Formula & Symmetry & Functional & Result \\
\hline
rhombohedral C2TaZr & R-3m & isotropic Eliashberg theory in PBEsol & Tc (isotropic Migdal–Eliashberg) 2.5 K \\
CsLiSn2O3 & R-3c & r2SCAN+rVV10 & electron DOS mass 1.31 m_e; electron effective mass in the lightest direction 0.55 m_e; electron effective mass in the heaviest direction 0.59 m_e; vertical energy gap from the conduction band edge to the next band up 1.06 eV; valence-band DOS effective mass 0.47 m_e; mh* along the lightest direction 0.44 m_e \\
cubic AgK3O & Pm-3m & r2SCAN+rVV10 & computed band gap 0.67 eV \\
tetragonal PdPt2Y & P4/mmm & r2SCAN meta-GGA & mass density 14.14 g/cm^3; decomposition energy (negative if stable) -5 meV/atom; cohesion energy 5.91 eV atom⁻¹; DOS at the Fermi level 0.61 per eV per atom \\
orthorhombic GaLiN4Si2 & Pmn21 & r2SCAN+rVV10 & cell volume per atom 9.8 Å^3/atom \\
BaCa2TiO5 & Immm & r2SCAN meta-GGA & cell volume per atom 13.8 Å^3/atom \\
hexagonal Hf2SbTe & P-6m2 & rev-vdW-DF2 & ΔHf -0.54 eV atom⁻¹ \\
trigonal HgO48Re12Sr6 & P-3 & r2SCAN meta-GGA & cell volume per atom 19.0 Å^3/atom \\
hexagonal sodium phosphide & P63/mmc & r2SCAN meta-GGA & static k value 12.4 \\
orthorhombic CsBr3 (cesium tribromide) & Pnma & r2SCAN+rVV10 & frequency of the lowest-lying optic mode at the zone centre 19 cm^-1; highest Γ-point phonon frequency including LO–TO splitting 230 cm^-1 \\
Bi2UO6 & P-3m1 & HSE06 hybrid DFT & computed minimum direct band gap 3.08 eV \\
hexagonal As2GeSi & P63/mmc & r2SCAN+rVV10 & ΔHf -0.06 eV atom⁻¹ \\
cubic TcO3 (technetium trioxide) & Pm-3m & r2SCAN meta-GGA & net magnetic moment μ 0.00 μB per atom \\
tetragonal InBF4 (indium(I) tetrafluoroborate) & I41/amd & r2SCAN+rVV10 & mass density 3.83 g/cm^3; decomposition energy (negative if stable) -94 meV/atom; cohesion energy 4.82 eV atom⁻¹ \\
orthorhombic BeRb2Se2 & Ibam & r2SCAN+rVV10 & ΔHf -1.23 eV atom⁻¹ \\
rhombohedral RbBiF6 (rubidium hexafluorobismuthate) & R-3 & r2SCAN meta-GGA & static k value 5.4 \\